| Compound | Space group | Case | Functional | Remark | Result |
|---|---|---|---|---|---|
| bare Al(111) surface | - | band of the skeletal bend at C bonded to Al and O (mixed with the skeletal bend at Al bonded to 9 Al and C; motion of the slab's own bonds; one mode per cell) at the reacting site after the step Mo(CO)6 → Mo(CO)5* + CO*, slab model with a cell area of 1.1 nm² | rev-vdW-DF2 | such values missed their lab check in r2SCAN+rVV10; the product may have lower forms | harmonic wavenumber 274 cm-1 |
| SiO2/Si0.75Ge0.25(001) strained to Si | - | Si dangling bond (backed by two Si and one Ge, a centre of the Pb family) near the interface, 0.9 Å into the Si0.75Ge0.25 from interface 1, total charge -1, reaction: Si-H → bare Si + H in a nearby bond | r²SCAN | one path at one site in one model; the bonds that change differ from those named; the same calculation in HSE06 missed its lab check | energy of the transition state relative to the neutral passivated site alone and an electron at the conduction edge of Si0.75Ge0.25 2.65 eV |
| bare Mo(110) | - | band of the antisymmetric deformation of CH3 bonded to Ga (2 modes per cell) at the reacting site after the step GaMe3 → GaMe2* + Me*, 1.1 nm² cell | rev-vdW-DF2 | not checked against measurements; the product may have lower forms | infrared intensity (per cell, field normal to the surface) 0.1 km/mol |
| Ge | Fd-3m | ordered alloy with Al on 1 of 16 Ge sites, neutral Ge15Al cell of symmetry F-43m, in shear on (111) along [11-2], other stresses relaxed | r²SCAN | - | true shear stress (at 1.4% shear strain) 0.46 GPa; true shear stress (at 3.5% shear strain) 1.19 GPa; true shear stress (at 7% shear strain) 2.29 GPa; true shear stress (at 10.5% shear strain) 3.36 GPa; true shear stress (at 14% shear strain) 4.28 GPa; true shear stress (at 17.5% shear strain) 5.10 GPa |
| reaction Ni(iPr-amd)* → Ni* + iPr-amd* on Al-terminated NiAl(100) | - | iPr-amd: N,N'-diisopropylacetamidinate | rev-vdW-DF2 | this method puts whole depositions too far uphill | reaction energy (each species adsorbed separately) -0.30 eV |
| bare W2N(001) crystallizing in the tetragonal β-Mo2N type | - | ordered monolayer of the carboxylic acid C9H18O2 (R-COOH → RCOO* + ½ H2, R = octyl) | rev-vdW-DF2 | this kind of calculation missed its lab check | packing density with the lowest energy per molecule (out of 3.64 and 5.46) 5.46 molecules/nm² |
| paratellurite (O2Te) | - | Y_Te defect | HSE | the host's gap may be too narrow; not checked against measurements | transition level above valence band (+2/+1) 0.92 eV; transition level below conduction band (+2/+1) 3.28 eV; transition level above valence band (+1/-1) 0.94 eV; transition level below conduction band (+1/-1) 3.26 eV |
| hydroxylated m-HfO2(-111) slab, 2.3 OH nm⁻² terminal and 2.3 OH nm⁻² bridging | - | one impact of a neutral 25 eV Ar atom, incident along the normal, aimed at a point 0.1 Å from the highest Hf atom, on a line that passes 1.78 Å from O 0.7 Å below the top and 0.10 Å from Hf 1.7 Å below the top, slab at 0 K | r²SCAN molecular dynamics | the total energy wasn't well conserved; one trajectory, not a mean | kinetic energy of the atoms that stay (at the run's end, after 541 fs) 4.88 eV; gain in potential energy (at the run's end, after 541 fs) 4.24 eV; energy carried off by the damping that stands for the surrounding solid (at the run's end, after 541 fs) 6.27 eV |
| ordered Hf0.5Zr0.5O2 | Pc, no. 7 | nearest-neighbor F_O–F_O pair, polar orthorhombic phase, Hf and Zr in alternate (001) planes, charge +1, spin 1/2, on the O site with 1 Hf and 2 Zr at a mean 2.11 Å and the O site with 2 Hf and 1 Zr at a mean 2.11 Å, about C1 symmetry, nucleus: Hf with 7 O at 2.06 to 2.32 Å, 3.27 Å from the atom with the most spin | DD-PBE0 on HSE06 geometries | this charge is never the stable one | net spin on the atom (in its Voronoi cell) 0.062 electrons |
| second transition state in the aqueous cleavage of the Si-O bond of SiH(CH3)2-OSiH3 (a cluster model of a silylated oxide or low-k film) by OH⁻ | - | 3 further explicit waters, etchant at 1 mol/L, associative path; at this point: Si-O breaks | B3LYP-D4/C-PCM | - | Si-O distance (bond to the leaving group) 2.421 Å; magnitude of the imaginary frequency 96 cm-1 |
| gas-phase dissociative ionization e⁻ + SiMe3(hfac) → SiMe3⁺ + hfac + 2 e⁻ | - | hfac: hexafluoroacetylacetonato | ωB97M-V//ωB97X-D3(BJ) | not checked against measurements | thermochemical threshold energy at 0 K 10.76 eV |
| Si2H6 adsorbed on fluorinated rutile TiO2(110), with 5.2 terminal F and 5.2 bridging F per nm² | - | coverage 0.87 per nm², intact | ωB97M-V//r²SCAN+rVV10 | not checked against measurements; depends on the slab's thickness; the surface is metastable, as it has a lower form; at best metastable, as a reacted form is lower in r2SCAN+rVV10 | adsorption energy (negative if bound) -0.31 eV |
| hexagonal CSi | P6_3mc, no. 186 | N_i at the C-terminated core of the 30° Shockley partial of a basal-plane dislocation, 4H polytype, Burgers vector 1/3⟨1-100⟩, line along ⟨11-20⟩, glide plane (0001), core structure: glide set, with its core atoms paired along the line, one defect per 12.3 Å of line | HSE06 on r²SCAN geometries | the same calculation in r2SCAN missed its lab check in Si; the core shifts or is rebuilt, so it depends on the defects' spacing | binding energy to the dislocation (positive if they attract, Fermi level at mid-gap, charge +1 at the core and 0 in the bulk) 3.31 eV; binding energy to the dislocation (positive if they attract, charge +1) 3.92 eV; binding energy to the dislocation (positive if they attract, charge -1) 3.27 eV |
| otherwise H-passivated Ge(001)-2×1 surface | - | reaction SiHCl3(g) → SiHCl2* + Cl* (dissociative adsorption; SiHCl2 goes to the Ge atom and Cl to the Ga atom) at the two atoms of one dimer (bare Ge and bare Ga), 2.56 nm² simulation cell | r²SCAN+rVV10 | - | length of the new Si-Ge bond in the product 2.37 Å; length of the new Cl-Ga bond in the product 2.18 Å |
| B1 PbS | - | Cl_S defect | DD-RSH-CAM | - | distance from the Cl atom to its nearest neighbour, Pb (charge +1) 3.12 Å; displacement of the Cl atom from the lattice site (charge +1) 0.00 Å |
| α-quartz GeO2 | P3121 | Al on Ge's site next to P on Ge's site, charge 0, C1 symmetry, local vibrational mode: the highest of 12, mainly a stretch of O-P | PBEsol at r²SCAN's lattice | its lab check passed, but had no case like this | harmonic wavenumber 1153 cm-1 |